{"formula": "Si(100)-(2×1), with one Cl on each dimer atom", "case": "etch step (*O)2(*SiCl)SiCl + HCl(g) → (*O)2SiCl2 + *SiHCl (HCl breaking the Si-Si dimer bond; O inserted in two of its back bonds), 1.18 nm² cell", "xc": "ωB97M-V//r2SCAN+rVV10", "remark": "not checked against measurements", "adsorption energy before reaction (negative if bound) [eV]": -0.14, "reaction energy (from the separated reactants to the product) [eV]": -0.91}
{"formula": "α-quartz SiO2(0001) with 9.7 geminal silanols per nm²", "case": "etch step (*O)2SiF2 + CF4(g) → (*O)SiF3 + *OCF3 (CF4 breaking the Si-O back bond), 1.44 nm² cell", "xc": "HSE06-D3(BJ)//r2SCAN+rVV10", "remark": "not checked against measurements", "adsorption energy before reaction (negative if bound) [eV]": -0.11, "reaction energy (from the separated reactants to the product) [eV]": 2.11, "reaction energy (from the separated reactants to the product, at the best site found) [eV]": 1.47}